DFT results

- a-SiO₂ with a surface OH coverage of 4.1 per nm², reaction MoF6 → MoF5* + F* at a full inhibitor layer of trimethoxy(propyl)silane (bound by Si(nPr)(OMe)3 + H* → SiC5H13O2* + CH4O; 2.8 per nm²), less one molecule per cell,, A = 1.45 nm², P = 10 Pa: transition-state theory on HSE06-D3(BJ)//r2SCAN+rVV10 (remark: not checked against measurements; an unconfirmed saddle; one patch of a glass that a learned potential made; the slab has a lower form; with estimated vibrations) Arrhenius E_a of the reaction from the adsorbed state at 400 °C 0.93 eV, log10 k_fwd (k_fwd in s⁻¹, adsorbed reactant) at 400 °C 4.1, log10 of the gross forward rate per site in s⁻¹ at 400 °C, not corrected for the reverse reaction -4.2